Simulation summary

- a bilayer of α-In2Se3-type Al2Te3 (fourfold side up) on α-In2Se3-type Al2Te3 (fourfold side down) in AbBcA BaCcB stacking, sites lettered from the bottom, anions in capitals: optB86b-vdW (remark: not checked against measurements; sensitive to the choice of valence shells) vertical separation between the closest atomic planes of neighboring layers 3.374 Å
- a Si vacancy near the interface of pseudomorphic Si0.75Ge0.25 on Si(001), 3.4 Å into the Si from interface 1: TASK (remark: one site in one model; one charge is only metastable; the same calculation in HSE06 missed its lab check) trap energy E_T − E_V for the +2/+1 transition, with respect to the Si0.75Ge0.25 valence band -0.32 eV
- (010) surface of fluorinated β-Ga2O3, 11.6 F atoms/nm², ligand transfer F* + Si(CH3)3(NMe2) → NMe2* + SiF(CH3)3, which hands NMe2 to a top Ga atom (originally bonded to 3 F and 2 O), 1.37 nm² cell: RPBE//r2SCAN+rVV10 (remark: not checked against measurements; includes a rearrangement after desorption; the surface is metastable, as it has a lower form) E_des of the gaseous product -1.51 eV
- α-Ga2O3 (R-3c) with Sb/(Sb+Ga) = 3.12% (1.3×10²¹ cm⁻³), periodic array of neutral dopants, at the undoped r2SCAN lattice, no spin-orbit coupling: TASK on r2SCAN geometries (remark: not checked against measurements) shift of the valence band maximum on doping, referenced to the host atomic cores -0.011 eV, unfolded weight at the valence band edge E_v 95 %, percentage contribution of antimony to the valence band maximum (VBM) 0.6 %
- N on O's site near the interface of amorphous HfO2 on amorphous InGa3Zn2O8, 6.4 Å into the amorphous InGa3Zn2O8 from interface 1, at a site bonded to 2 Ga + 1 In: HSE06 (remark: one site in one model) total spin magnetic moment (q = +1) 0.00 μB, distance from the N atom to its nearest bonded neighbor, O, in the +1 charge state 1.493 Å, Q(N) from IAO analysis, charge state +1 -0.51 e
- otherwise bare AlSb(110), reaction H2(g) + Cl* → H* + HCl(g) (exchange with a surface group; the molecule's H atom bonds to the surface group's Cl atom, and the rest of the molecule stays on the surface) at a surface Al atom, a neighbouring Sb bears H, 1.61 nm² cell: r2SCAN+rVV10 (remark: not checked against measurements) net reaction energy including product desorption, from separated reactants to separated products 1.58 eV
- Ru(0001), with a quarter layer of O in hcp hollows (2×2), band of the rock of CH3 bonded to N (mixed with the antisymmetric N-C stretch of CH3 bonded to N; the 2nd highest in wavenumber of 3 such; 2 modes per cell) at the reacting site after the step SiMe3(NMe2) → SiMe3* + NMe2*, 1.0 nm² cell: r2SCAN+rVV10 (remark: such values missed their lab check in r2SCAN+rVV10; the product may have lower forms) lowest harmonic frequency in the band 1123 cm⁻¹, ω_harm (highest mode of the band) 1136 cm⁻¹
- amorphous In-Zn oxide (In:Zn = 2:1), O atom (bonded to 2 In and 2 Zn; 2.84 Å from the defect) at an O vacancy (charge +2; the missing O was bonded to 4 In and 1 Zn; nearest metals In at 2.3 Å, In at 2.3 Å, Zn at 2.4 Å, In at 2.4 Å and In at 2.5 Å): LAK on r2SCAN geometries (remark: such values missed their lab check; a learned potential made the glass) ¹⁷O NMR quadrupolar coupling parameter C_Q 1.76 MHz
- orthorhombic hafnia (HfO2) [#29], Zr(Hf) center, charge -1, spin 1/2, about C1 symmetry, nucleus: Hf with 7 O at 2.05 to 2.23 Å, 3.39 Å from the atom with the most spin: r2SCAN on HSE06 geometries (remark: hardly checked against measurements for such a metal; the electron may be partly the host's own; the isotropic part lacks core polarization) isotropic hyperfine coupling constant of ¹⁷⁷Hf -8.76 MHz, axial part (A∥ − A_iso)/2 of the ¹⁷⁷Hf hyperfine tensor 0.81 MHz
- amorphous SiO2 with 4.1 OH per nm², band of the Si-O stretch of OH bonded to Si (the lower in wavenumber of 2 such; one mode per cell) at the reacting site before the step O-H* + O-SiH3* → (O)2SiH2* + H2 (earlier: SiH3(NiPr2) binds at O-H and loses NiPr2 as HNiPr2), 1.5 nm² cell: r2SCAN+rVV10 (remark: one small patch, and a learned potential made the glass) average length of the stretching bonds 1.629 Å, k_∥ (Cartesian, interatomic, along the bond) 26.0 eV/Å²
- bare Mo(110), ordered monolayer of the alcohol C4H10O (R-OH → RO* + ½ H2, R = butyl), 4.09 molecules per nm², 2 per cell: optB88-vdW on rev-vdW-DF2 geometries (remark: this kind of calculation missed its lab check; such changes were mostly too negative; noisy by about 0.05 eV) Φ_coated − Φ_uncoated -1.95 eV
- Mo in fcc Rh: grain-boundary diffusion, Σ9 (221)[1-10] symmetric tilt: RPBE (remark: the same calculation in r2SCAN missed its lab check) Arrhenius activation energy for diffusion along [1-10], including any point-defect formation term 2.31 eV, Arrhenius activation energy for diffusion along [11-4], including any point-defect formation term 2.31 eV, change in diffusion activation energy from bulk to boundary (direction of lowest activation energy) -1.38 eV, segregation-corrected activation energy difference, Q_gb + E_seg − Q_bulk (easiest direction) -1.53 eV
- A-lanthana, vanadium-for-lanthanum substitution, net spin 0 μB at charge +2 and 1 μB at charge +1: r²SCAN (remark: the host also self-traps holes; such barriers missed their lab check, and real ones can be far lower) height of the crossing point above the initial-state minimum in the configuration coordinate diagram, hole capture at q = +1 0.22 eV, nonradiative hole capture barrier in the Marcus approximation, charge state +1 before capture 0.17 eV
- (Mg, Hf) co-doped layered hexagonal AlN with 16.7% Mg and 16.7% Hf on the cation sites, layers held flat, clamped to the wurtzite phase's (0001) plane at -2% biaxial strain, one quasi-random Al32Mg8Hf8N48 cell: HSE06 on r2SCAN+rVV10 geometries (remark: not checked against measurements) valence band offset (this phase's VBM minus the wurtzite film's, aligned on the anions) 0.87 eV, bottom of the conduction band relative to that in the wurtzite film after aligning at the anion sites -0.48 eV
- amorphous In-Zn mixed oxide with a molar In-to-Zn ratio of 1:5, Zn atom (bonded to 4 O; 3.77 Å from the defect) at interstitial H (charge -1; as H on metal; nearest metals Zn at 1.6 Å, Zn at 1.6 Å, Zn at 2.6 Å, Zn at 2.7 Å and Zn at 2.9 Å): r²SCAN (remark: not checked against measurements; a learned potential made the glass; the structure isn't a minimum in HSE06; usually not the lowest form at this charge; includes a lasting rearrangement of the glass; without the cell's charged background, about 0.2 eV higher per unit of positive charge; with the core hole its sign may differ) Zn 1s binding energy shift without final-state effects, relative to the Zn average in the defect-free film 0.20 eV, defect-induced initial-state shift in the Zn 1s binding energy of the same atom -0.03 eV
- amorphous InGaZnO4 with 6.9 OH per nm², band of the torsion of CH3 bonded to C (2 modes per cell) at the reacting site before the step O-H* + O-SiH2(NHtBu)* → (O)2SiH2* + tBuNH2 (earlier: SiH2(NHtBu)2 binds at O-H and loses NHtBu as tBuNH2), 1.2 nm² cell: r2SCAN+rVV10 (remark: such values missed their lab check in r2SCAN+rVV10; one small patch, and a learned potential made the glass) harmonic band position averaged over modes with intensities as weights 311 cm⁻¹, harmonic frequency with H replaced by D 226 cm⁻¹
- initially bare rutile SnO2(110), after replacing 7.0 O per nm² by S, 1.29 nm² cell: rev-vdW-DF2//r2SCAN+rVV10 (remark: sensitive to the slab's thickness) vacuum level offset between the modified and unmodified surfaces (modified minus unmodified), referenced to the bulk-like region of the slab -0.56 eV
- intermediate of the gas-phase reaction CoCp2 + Si(OH)3(Si(OH)3) → Co(Si(OH)3)Cp + Si(OH)3(cyclo[CHCHCHCHCH]), doublet, whose only reacting bonds are the old Co-C and the new Co-Si; second reactant: a molecular model of an oxygen vacancy, which is an Si-Si bond; surface modeled: silica: r2SCAN-D4//ωB97X-D3(BJ) (remark: not checked against measurements) enthalpy relative to the separated reactants at 298 K -9.8 kJ/mol
- hydroxylated monoclinic ZrO2(-111), with 4.5 bridging OH per nm², O atom (bonded to C, and to Zr of the surface) of intact adsorbed tricarbonyl(1,3-cyclohexadiene)ruthenium, coverage 0.75 per nm²: HSE06 ΔSCF on r2SCAN+rVV10 geometries (remark: not checked against measurements) core-level O 1s binding-energy shift (relative to O bonded to C in gaseous Ru(chd)(CO)3) -0.52 eV
- SiH3SiH2 adsorbed on Si-terminated CoSi2(111) precovered with 2.7 Me-amd per nm², 1.49 nm² cell, Me-amd: N,N'-dimethylacetamidinate: rev-vdW-DF2 (remark: this method missed its lab check on clean surfaces; the layer rearranges into a higher form than its reference, and a lower one may exist; the layer has a lower arrangement that the search missed) formation energy w.r.t. SiH4(g) + H2(g) -0.60 eV
- zircon-type hafnium silicate, (Ti(Hf) + Al(Si)) complex, charge 0, spin 1/2, about Cs symmetry, nucleus: Ti with 8 O at 1.93 to 2.31 Å, part of the defect, 2.12 Å from the atom with the most spin: DD-PBE0 on HSE06 geometries (remark: transition-metal guests' couplings missed their lab check) A_iso(⁴⁷Ti) 2.98 MHz, axial component of the ⁴⁷Ti hyperfine tensor, (A∥ − a_iso)/2 -0.09 MHz
- the reaction Al(C2H5)2(Cp)* → Al(C2H5)2* + (Cp)* on Al-terminated NiAl(100): optB88-vdW//rev-vdW-DF2 (remark: the same calculation in rev-vdW-DF2 missed its lab check; no saddle was found on the path) E_a,app along the proposed path (gas-phase reactant as reference) -2.76 eV
- zinc-blende GaP [F-43m], W on Ga's site, charge -1, atom: Ga with 4 P at 2.36 to 2.37 Å, 3.9 Å from the defect: r2SCAN ΔSCF (remark: such values missed their lab check, which had only other elements; one k-point can split like atoms by about 0.3 eV) ΔE_B(Ga 2p) relative to the perfect crystal -0.49 eV, initial-state Ga 2p binding-energy shift with respect to the pristine crystal -0.36 eV, final-state relaxation contribution to the Ga 2p BE shift from the perfect-lattice value -0.13 eV
- a-InGaZnO (In:Ga:Zn = 1:2:1), Zn atom (bonded to 4 O; 2.70 Å from the defect) at interstitial H (charge -1; as H on metal; nearest metals Ga at 1.6 Å, Ga at 2.7 Å, Zn at 2.7 Å, Zn at 3.0 Å and Zn at 3.3 Å): r²SCAN (remark: not checked against measurements; a learned potential made the glass; usually not the lowest form at this charge; without the cell's charged background, about 0.2 eV higher per unit of positive charge; with the core hole its sign may differ) Zn 1s binding energy shift without final-state effects, relative to the Zn average in the defect-free film -0.66 eV, defect-induced initial-state shift in the Zn 1s binding energy of the same atom -0.21 eV
- a free-standing (010) film of 6 cation layers cut from polar orthorhombic (Pca21) Hf0.5Zr0.5O2, polar axis c, Hf and Zr in alternate planes, 2×1 cell, bare, doped with 2 N for O and 1 O vacancy per 53 Å² cell, dopants in the middle layers: r2SCAN+rVV10 (remark: not checked against measurements; the doped film is only metastable) dopant-induced mean bond-vector change of cation layer 1 (counted from each surface and averaged over both faces) 0.17 Å, dopant-induced mean bond-vector change of cation layer 2 (counted from each surface and averaged over both faces) 0.41 Å, dopant-induced mean bond-vector change of cation layer 3 (counted from each surface and averaged over both faces) 0.27 Å
- a-InGaZnO (In:Ga:Zn = 1:3:6), Ga atom (bonded to 4 O; 3.38 Å from the defect) at interstitial H (charge -1; as H on metal; nearest metals Zn at 1.6 Å, In at 2.2 Å, Zn at 2.6 Å, Ga at 2.7 Å and Ga at 3.1 Å): r²SCAN (remark: not checked against measurements; a learned potential made the glass; usually not the lowest form at this charge; includes a lasting rearrangement of the glass; without the cell's charged background, about 0.2 eV higher per unit of positive charge; with the core hole its sign may differ) Ga 1s binding energy shift without final-state effects, relative to the Ga average in the defect-free film -0.29 eV, defect-induced initial-state shift in the Ga 1s binding energy of the same atom -0.07 eV
- regular As-As bond + 2 H, near the Al2O3/GaAs(001) interface, As-terminated, 1.0 Å into the GaAs from interface 1, the upper As-terminated (001) face of GaAs against Al2O3: HSE06 (remark: one site in one model; this method missed its lab check) Fermi contact coupling of 75As at the atom carrying the most spin, charge state +1 20.4 MHz
- sapphire (aluminum oxide), (H(i) + Zn(Al)) complex, net spin 1 μB at charge +1 and 0 μB at charge 0: HSE06 (remark: such barriers missed their lab check, and real ones can be far lower) height of the crossing point above the initial-state minimum in the configuration coordinate diagram, hole capture at q = 0 0.05 eV, nonradiative hole capture barrier in the Marcus approximation, charge state 0 before capture 0.08 eV
- hexagonal tungsten carbide (WC) [#187], vacancy-assisted calcium migration, on W's site, paired with a vacancy of W: RPBE on r2SCAN geometries (remark: not checked against measurements; activation energies built on it missed their lab check) barrier to migration parallel to the (001) plane 4.31 eV, upper bound on the barrier to 3D long-range migration, E_m 4.31 eV, E_saddle,max (solute hops) − E_min (solute–vacancy pair) 1.02 eV
- fluorinated anatase TiO2(101), with 5.2 terminal F and 5.2 bridging F per nm², recoil ejection of O from the surface, kick along the outward normal to the O atom, which has 3 O-Ti bonds to the surface and lies 1.99 Å below the highest atom, 1.16 nm² cell at 0 K: r2SCAN+rVV10 on r2SCAN geometries (remark: not checked against measurements) neutral O removal energy at frozen geometry 8.68 eV
- rhombohedral perovskite LAO, Mn(Al) center: DD-RSH-CAM (remark: this charge state isn't settled) distance between Mn and its nearest neighbor O in the +4 charge state 1.87 Å, distance of the Mn atom from the lattice site, charge +4 0.01 Å, distance between Mn and its nearest neighbor O in the +1 charge state 1.87 Å, distance of the Mn atom from the lattice site, charge +1 0.00 Å, distance between Mn and its nearest neighbor O in the 0 charge state 1.89 Å, distance of the Mn atom from the lattice site, charge 0 0.00 Å
- AbC AcB-stacked ZrSSe on PtSe2, with ZrSSe ordered S-Zr-Se from the bottom, sites lettered from the bottom, anions in capitals, strained to a common lattice: optB86b-vdW (remark: not checked against measurements) valence band maximum with respect to the top-surface vacuum level -5.741 eV, conduction band minimum relative to the top vacuum level -5.362 eV